We ran r²SCAN on InPO$_{4}$ (Pnma) and found that its density is 4.67 g cm⁻³, its energy above the convex hull of competing phases is 6 meV atom⁻¹ and its E$_{coh}$ is 5.10 eV atom⁻¹. Experimentally, InPO4 (orthorhombic, Cmcm) has a density of 4.9 g/cm³ (298 K).